DFT results

| compound | space group | method | result | experimental value |
|---|---|---|---|---|
| PaCo2Al | Fm-3m | r2SCAN meta-GGA | mass per unit volume 9.77 g/cm3; decomposition energy ΔEd (compound minus competing phases) 105 meV per atom; cohesive energy 5.11 eV/atom; electronic DOS g(EF) 0.37 per eV per atom | - |
| Si3N4 | R3 | r2SCAN meta-GGA | mass per unit volume 3.03 g/cm3; decomposition energy ΔEd (compound minus competing phases) 164 meV per atom; cohesive energy 5.86 eV/atom | Si3N4 (hexagonal): density 3180 kg/m³; Si3N4 (α, P31c): cohesive energy 3993.2 kJ/mol, or 5.9124 eV per atom |
| Ti6Rh3Pd4GeAs6 | R3 | r2SCAN meta-GGA | mass per unit volume 7.23 g/cm3; decomposition energy ΔEd (compound minus competing phases) 91 meV per atom; cohesive energy 4.89 eV/atom; electronic DOS g(EF) 0.45 per eV per atom | - |
| IrCa3Cs | P21/c | r2SCAN meta-GGA | mass per unit volume 3.15 g/cm3; cohesive energy 2.97 eV/atom; electronic DOS g(EF) 0.55 per eV per atom | - |